DFT results

We ran DFT (r2SCAN) on an O atom (bonded to 3 In and 1 Ga at 1.93 to 2.32 Å) in amorphous In-Ga oxide (In:Ga = 3:1) (defect-free, quenched sample 5) (remark: such values missed their lab check; a learned potential made the glass) and found that its ¹⁷O NMR quadrupolar coupling parameter C_Q is 2.72 MHz and its electric-field-gradient (EFG) asymmetry η is 0.62. We ran DFT (r2SCAN) on an O atom (bonded to 2 In and 1 Ga at 1.81 to 2.25 Å) in non-crystalline In-Ga oxide of metal composition In:Ga = 2:1 (defect-free, quenched sample 6) (remark: such values missed their lab check; a learned potential made the glass) and found that its ¹⁷O NMR quadrupolar coupling parameter C_Q is -5.72 MHz and its electric-field-gradient (EFG) asymmetry η is 0.82. When an O atom (bonded to 3 Ga at 1.86 to 1.89 Å) in non-crystalline Ga-Zn oxide of metal composition Ga:Zn = 5:1 (defect-free, quenched sample 8) is calculated with HSE06 on r²SCAN geometries (remark: such values missed their lab check; a learned potential made the glass), the ¹⁷O NMR quadrupolar coupling parameter C_Q is 5.75 MHz. We ran LAK on r²SCAN geometries on an O atom (bonded to 4 In; 2.67 Å from the defect) at interstitial H (charge -1; as H on metal; nearest metals Zn at 1.6 Å, In at 2.4 Å, Ga at 2.9 Å, In at 3.0 Å and In at 3.0 Å) in a-InGaZnO (In:Ga:Zn = 4:1:1) (remark: such values missed their lab check; a learned potential made the glass; usually not the lowest form at this charge) and found that its ¹⁷O NMR quadrupolar coupling parameter C_Q is 2.10 MHz. We ran HSE06 on r²SCAN geometries on an O atom (bonded to 2 Ga and 1 Zn at 1.85 to 1.98 Å) in non-crystalline Ga-Zn oxide of metal composition Ga:Zn = 2:1 (defect-free, quenched sample 8) (remark: such values missed their lab check; a learned potential made the glass) and found that its ¹⁷O NMR quadrupolar coupling parameter C_Q is 4.30 MHz. We ran LAK on r²SCAN geometries on an O atom (bonded to 3 In; 3.19 Å from the defect) at an O vacancy holding one H (charge -1; as H on metal; the missing O was bonded to 1 In, 1 Ga and 2 Zn; nearest metals Ga at 1.8 Å, Zn at 2.1 Å, In at 2.4 Å, Zn at 2.7 Å and Ga at 3.2 Å) in a-InGaZnO (In:Ga:Zn = 3:2:1) (remark: such values missed their lab check; a learned potential made the glass; it may ionize in a larger cell; metals trap two of the electrons, and in HSE06 such forms are almost never as stable as charge +1) and found that its ¹⁷O NMR quadrupolar coupling parameter C_Q is 5.08 MHz. We ran HSE06 on r²SCAN geometries on an O atom (bonded to 3 Ga at 1.83 to 2.13 Å) in non-crystalline In-Ga oxide of metal composition In:Ga = 1:2 (defect-free, quenched sample 7) (remark: such values missed their lab check; a learned potential made the glass) and found that its ¹⁷O NMR quadrupolar coupling parameter C_Q is 5.89 MHz. We ran DFT (r2SCAN) on an O atom (bonded to 2 In and 1 Zn; 3.75 Å from the defect) at an O vacancy with one H 3.4 Å away (charge -1; as H on metal; the missing O was bonded to 1 In, 1 Ga and 2 Zn; the metals nearest to the vacant site are In at 1.4 Å, In at 2.1 Å, In at 2.1 Å, Zn at 3.0 Å and Ga at 3.4 Å) in a-InGaZnO (In:Ga:Zn = 4:2:3) (remark: such values missed their lab check; a learned potential made the glass; metals trap two of the electrons, and in HSE06 such forms are almost never as stable as charge +1) and found that its ¹⁷O NMR quadrupolar coupling parameter C_Q is 5.34 MHz and its electric-field-gradient (EFG) asymmetry η is 0.57. We ran HSE06 on r²SCAN geometries on an O atom (bonded to 5 Zn; 2.78 Å from the defect) at an O vacancy (charge 0; the missing O was bonded to 4 Zn; nearest metals Zn at 1.4 Å, Zn at 1.6 Å, Zn at 1.7 Å, Zn at 2.3 Å and Zn at 3.1 Å) in non-crystalline In-Zn oxide of metal composition In:Zn = 1:2 (remark: such values missed their lab check; a learned potential made the glass) and found that its ¹⁷O NMR quadrupolar coupling parameter C_Q is -1.61 MHz. When an O atom (bonded to 3 In and 1 Ga; 2.65 Å from the defect) at interstitial H (charge -1; as H on metal; nearest metals Zn at 1.9 Å, Ga at 2.0 Å, In at 2.1 Å, In at 3.1 Å and In at 3.1 Å) in a-InGaZnO (In:Ga:Zn = 10:1:1) is calculated with DFT (r2SCAN) (remark: such values missed their lab check; a learned potential made the glass; usually not the lowest form at this charge), the ¹⁷O NMR quadrupolar coupling parameter C_Q is 2.10 MHz and the electric-field-gradient (EFG) asymmetry η is 0.88. When an O atom (bonded to 3 In; 2.87 Å from the defect) at interstitial H (charge -1; as H on metal; nearest metals In at 1.8 Å, In at 1.9 Å, Zn at 2.7 Å, Zn at 3.4 Å and In at 3.4 Å) in a-InGaZnO (In:Ga:Zn = 5:1:3) is calculated with HSE06 on r²SCAN geometries (remark: such values missed their lab check; a learned potential made the glass; usually not the lowest form at this charge; includes a lasting rearrangement of the glass), the ¹⁷O NMR quadrupolar coupling parameter C_Q is 4.18 MHz. When an O atom (bonded to 3 In and 1 Zn at 2.16 to 2.22 Å) in a-InGaZnO (In:Ga:Zn = 3:1:1) (defect-free, quenched sample 5) is calculated with HSE06 on r²SCAN geometries (remark: such values missed their lab check; a learned potential made the glass), the ¹⁷O NMR quadrupolar coupling parameter C_Q is -3.22 MHz. We ran HSE06 on r²SCAN geometries on an O atom (bonded to 4 In at 2.07 to 2.40 Å) in non-crystalline In-Zn oxide of metal composition In:Zn = 5:1 (defect-free, quenched sample 5) (remark: such values missed their lab check; a learned potential made the glass) and found that its ¹⁷O NMR quadrupolar coupling parameter C_Q is 2.02 MHz. When an O atom (bonded to 2 Ga and 1 Zn; 2.84 Å from the defect) at an O vacancy with one H 3.8 Å away (charge -1; as H on metal; the missing O was bonded to 3 Ga; the metals nearest to the vacant site are Ga at 1.4 Å, In at 2.1 Å, Zn at 2.4 Å, Ga at 3.3 Å and Ga at 3.4 Å) in amorphous In-Ga-Zn oxide (In:Ga:Zn = 1:3:2) is calculated with HSE06 on r²SCAN geometries (remark: such values missed their lab check; a learned potential made the glass; metals trap two of the electrons, and in HSE06 such forms are almost never as stable as charge +1), the ¹⁷O NMR quadrupolar coupling parameter C_Q is 5.50 MHz. When an O atom (bonded to 1 In, 1 Ga and 1 Zn; 3.58 Å from the defect) at interstitial H (charge -1; as a hydroxyl; nearest metals Ga at 2.5 Å, Zn at 2.5 Å, Ga at 2.5 Å, Ga at 2.5 Å and Ga at 2.7 Å) in a-InGaZnO (In:Ga:Zn = 1:4:1) is calculated with HSE06 on r²SCAN geometries (remark: such values missed their lab check; a learned potential made the glass; metals trap two of the electrons, and in HSE06 such forms are almost never as stable as charge +1; includes a lasting rearrangement of the glass), the ¹⁷O NMR quadrupolar coupling parameter C_Q is 5.75 MHz. When an O atom (bonded to 2 In and 1 Ga; 3.79 Å from the defect) at interstitial H (charge +1; as a hydroxyl; nearest metals In at 2.5 Å, Ga at 2.5 Å, Ga at 2.7 Å, Ga at 3.1 Å and Ga at 3.1 Å) in non-crystalline In-Ga oxide of metal composition In:Ga = 1:1 is calculated with LAK on r²SCAN geometries (remark: such values missed their lab check; a learned potential made the glass; includes a lasting rearrangement of the glass), the ¹⁷O NMR quadrupolar coupling parameter C_Q is 4.45 MHz. When an O atom (bonded to 2 In and 3 Zn; 3.03 Å from the defect) at interstitial H (charge -1; as H on metal; nearest metals In at 1.8 Å, Zn at 2.7 Å, In at 2.8 Å, Zn at 2.9 Å and Zn at 2.9 Å) in non-crystalline In-Zn oxide of metal composition In:Zn = 1:5 is calculated with DFT (r2SCAN) (remark: such values missed their lab check; a learned potential made the glass; usually not the lowest form at this charge; includes a lasting rearrangement of the glass), the ¹⁷O NMR quadrupolar coupling parameter C_Q is -1.28 MHz and the electric-field-gradient (EFG) asymmetry η is 0.51. We ran DFT (r2SCAN) on an O atom (bonded to 2 Ga and 2 Zn; to 2 Ga and 1 Zn without the defect; 2.50 Å from the defect) at an O vacancy with one H 2.2 Å away (charge -1; as H on metal; the missing O was bonded to 1 Ga and 3 Zn; the metals nearest to the vacant site are Ga at 1.5 Å, Zn at 1.7 Å, Zn at 1.8 Å, Zn at 2.0 Å and Ga at 3.3 Å) in non-crystalline Ga-Zn oxide of metal composition Ga:Zn = 1:1 (remark: such values missed their lab check; a learned potential made the glass; metals trap two of the electrons) and found that its ¹⁷O NMR quadrupolar coupling parameter C_Q is 4.94 MHz and its electric-field-gradient (EFG) asymmetry η is 0.88. We ran LAK on r²SCAN geometries on an O atom (bonded to 1 In, 1 Ga and 2 Zn; 3.59 Å from the defect) at interstitial H (charge -1; as H on metal; nearest metals In at 1.8 Å, Ga at 1.9 Å, Zn at 2.5 Å, Zn at 3.2 Å and In at 3.3 Å) in amorphous In-Ga-Zn oxide (In:Ga:Zn = 2:1:3) (remark: such values missed their lab check; a learned potential made the glass; usually not the lowest form at this charge; includes a lasting rearrangement of the glass) and found that its ¹⁷O NMR quadrupolar coupling parameter C_Q is 3.20 MHz. We ran HSE06 on r²SCAN geometries on an O atom (bonded to 2 Ga and 1 Zn; 2.73 Å from the defect) at interstitial H (charge -1; as H on metal; nearest metals Zn at 1.7 Å, Ga at 1.9 Å, Zn at 2.1 Å, Ga at 2.4 Å and Zn at 2.9 Å) in a-InGaZnO (In:Ga:Zn = 1:3:6) (remark: such values missed their lab check; a learned potential made the glass; usually not the lowest form at this charge) and found that its ¹⁷O NMR quadrupolar coupling parameter C_Q is 5.87 MHz. We ran HSE06 on r²SCAN geometries on an O atom (bonded to 1 In, 1 Ga and 1 Zn at 1.82 to 2.05 Å) in a-InGaZnO (In:Ga:Zn = 2:3:1) (defect-free, quenched sample 4) (remark: such values missed their lab check; a learned potential made the glass) and found that its ¹⁷O NMR quadrupolar coupling parameter C_Q is -5.72 MHz. When an O atom (bonded to 2 In and 2 Zn; 3.31 Å from the defect) at an O vacancy (charge +2; the missing O was bonded to 2 In and 1 Zn; nearest metals In at 2.4 Å, Zn at 2.6 Å, In at 2.8 Å, In at 3.0 Å and In at 3.1 Å) in non-crystalline In-Zn oxide of metal composition In:Zn = 2:1 is calculated with HSE06 on r²SCAN geometries (remark: such values missed their lab check; a learned potential made the glass), the ¹⁷O NMR quadrupolar coupling parameter C_Q is 2.58 MHz. When an O atom (bonded to 1 In, 1 Ga and 2 Zn at 1.81 to 2.24 Å) in a-InGaZnO (In:Ga:Zn = 1:2:1) (defect-free, quenched sample 5) is calculated with DFT (r2SCAN) (remark: such values missed their lab check; a learned potential made the glass), the ¹⁷O NMR quadrupolar coupling parameter C_Q is 2.00 MHz and the electric-field-gradient (EFG) asymmetry η is 0.32. We ran HSE06 on r²SCAN geometries on an O atom (bonded to 2 In and 2 Zn at 2.00 to 2.37 Å) in a-InGaZnO (In:Ga:Zn = 1:1:4) (defect-free, quenched sample 6) (remark: such values missed their lab check; a learned potential made the glass) and found that its ¹⁷O NMR quadrupolar coupling parameter C_Q is 2.94 MHz. When an O atom (bonded to 1 Ga and 3 Zn at 1.84 to 2.08 Å) in non-crystalline Ga-Zn oxide of metal composition Ga:Zn = 1:2 (defect-free, quenched sample 3) is calculated with DFT (r2SCAN) (remark: such values missed their lab check; a learned potential made the glass), the ¹⁷O NMR quadrupolar coupling parameter C_Q is -3.36 MHz and the electric-field-gradient (EFG) asymmetry η is 0.53. We ran DFT (r2SCAN) on an O atom (bonded to 3 In and 1 Ga; 3.08 Å from the defect) at an O vacancy holding two H (charge +2; as one H on metal and a hydroxyl; the missing O was bonded to 1 In and 2 Zn; nearest metals Zn at 1.9 Å, Zn at 2.0 Å, In at 2.1 Å, In at 3.3 Å and Ga at 3.4 Å) in a-InGaZnO (In:Ga:Zn = 3:1:2) (remark: such values missed their lab check; a learned potential made the glass) and found that its ¹⁷O NMR quadrupolar coupling parameter C_Q is 3.46 MHz and its electric-field-gradient (EFG) asymmetry η is 0.38. We ran DFT (r2SCAN) on an O atom (bonded to 2 Ga at 1.82 Å) in non-crystalline In-Ga oxide of metal composition In:Ga = 1:5 (defect-free, quenched sample 4) (remark: such values missed their lab check; a learned potential made the glass) and found that its ¹⁷O NMR quadrupolar coupling parameter C_Q is -6.38 MHz and its electric-field-gradient (EFG) asymmetry η is 0.76. We ran DFT (r2SCAN) on an O atom (bonded to 2 In and 2 Zn; 3.85 Å from the defect) at an O vacancy (charge +2; the missing O was bonded to 4 Zn; nearest metals Zn at 1.8 Å, Zn at 1.9 Å, Zn at 2.0 Å, Zn at 2.1 Å and Zn at 3.0 Å) in non-crystalline In-Zn oxide of metal composition In:Zn = 1:3 (remark: such values missed their lab check; a learned potential made the glass) and found that its ¹⁷O NMR quadrupolar coupling parameter C_Q is -3.18 MHz and its electric-field-gradient (EFG) asymmetry η is 0.31. We ran DFT (r2SCAN) on an O atom (bonded to 4 Zn at 1.95 to 2.02 Å) (the higher in coupling of 2 such) in non-crystalline Ga-Zn oxide of metal composition Ga:Zn = 1:5 (defect-free, quenched sample 3) (remark: such values missed their lab check; a learned potential made the glass) and found that its ¹⁷O NMR quadrupolar coupling parameter C_Q is 2.15 MHz and its electric-field-gradient (EFG) asymmetry η is 0.55. We ran DFT (r2SCAN) on an O atom (bonded to 2 In and 1 Zn; 3.06 Å from the defect) at an O vacancy with one H 3.4 Å away (charge -1; as H on metal; the missing O was bonded to 3 In and 1 Zn; the metals nearest to the vacant site are Ga at 1.6 Å, In at 1.7 Å, In at 2.4 Å, Zn at 3.0 Å and In at 3.6 Å) in amorphous In-Ga-Zn oxide (In:Ga:Zn = 2:1:1) (remark: such values missed their lab check; a learned potential made the glass; metals trap two of the electrons, and in HSE06 such forms are almost never as stable as charge +1) and found that its ¹⁷O NMR quadrupolar coupling parameter C_Q is 4.16 MHz and its electric-field-gradient (EFG) asymmetry η is 0.52. When an O atom (bonded to 2 Ga and 1 Zn; 2.88 Å from the defect) at an O vacancy with one H 2.5 Å away (charge -1; as H on metal; the missing O was bonded to 4 In; the metals nearest to the vacant site are In at 1.9 Å, In at 2.0 Å, In at 2.5 Å, In at 2.7 Å and Ga at 3.6 Å) in InGaZnO4 (amorphous, low density, 5.53 g/cm³) is calculated with DFT (r2SCAN) (remark: such values missed their lab check; a learned potential made the glass; metals trap two of the electrons, and in HSE06 such forms are almost never as stable as charge +1; includes a lasting rearrangement of the glass), the ¹⁷O NMR quadrupolar coupling parameter C_Q is 5.87 MHz and the electric-field-gradient (EFG) asymmetry η is 0.35.